First-principles data

At the r²SCANh level, Li3Ta2NbO9 (space group Cmmm) shows a calculated smallest direct gap of 3.663 eV.
According to HISS, ZrSn2S5Se (space group P3m1) has a calculated smallest direct gap of 2.230 eV.
At the DD-RSH-CAM level, Be2HgZnS4 (space group Cm) shows a calculated smallest direct gap of 3.311 eV.
According to RS-DDH, ordered Cd0.5Hg0.5S (space group I-42d) (+1% biaxial strain in the (100) plane) has a calculated smallest direct gap of 1.095 eV.